First-principles data

orthorhombic Ru4Co2MnNi (space group Amm2); N12 (remark: doubtful); DOS near EF (about ±0.2 eV): 1.399 states/eV per atom; spin polarisation near the Fermi level: 7.15 %; highest spin magnetic moment among all atomic sites: 1.680 μ_B
Al3Ga3S6TeSe2 (space group Cm), +2% biaxial strain in the (001) plane; HSE06; calculated band gap: 1.56 eV
Cu3AsS2Se2 (space group Fmm2), +1.6% biaxial strain in the (100) plane; r2SCAN; DOS near EF (about ±0.2 eV): 0.203 states/eV per atom; strain energy: 4.096 meV atom⁻¹; half-trace of the in-plane stress tensor (compression negative): 2.145 GPa
tetragonal Au5Zn3 (space group P4/mmm), under 10 GPa; HSE06; calculated band gap: 0.00 eV
hexagonal Hf4PbC2As (space group P-6m2); PET-OMat-S (machine-learned potential) (remark: without LO-TO splitting); ω_max(Γ): 548 cm-1
Au3Cu (space group Pm-3m), -1% biaxial strain in the (111) plane; r2SCAN (remark: doubtful); DOS near EF (about ±0.2 eV): 0.302 states/eV per atom; average electron speed at the Fermi level: 9.141 10⁵ m/s; strain energy: 1.484 meV atom⁻¹
monoclinic Cr3NiP4 (space group Cc); r2SCAN; magnetic moment: 0.51 μB per atom
monoclinic C2H4N2NiO4 (space group P21/c); HSE06 (remark: not the ground state; doubtful: it includes the strain energy of another functional's geometry); ΔEf: -0.87 eV atom⁻¹
Ta3W3Mo2 (space group Immm), +2.4% uniaxial strain along [001]; r2SCAN; unit-cell parameter a: 3.191 angstrom; length of lattice vector b: 4.506 angstrom; c: 18.53 angstrom; density ρ: 16.03 g/cm3; ⟨dNN⟩: 2.744 angstrom; shortest Ta–neighbor distance in the first coordination shell: 2.761 angstrom
TiCo4Cu (space group F-43m); r2SCAN-L (remark: doubtful); ΔEf: -0.10 eV atom⁻¹
monoclinic Rb2InGaAs2O (space group Cm); PBEsol; volume: 25.6 Å3/atom
CdN4H8Cl2 (space group C2/m); LAK (remark: doubtful: it includes the strain energy of another functional's geometry); ΔEf: -0.49 eV atom⁻¹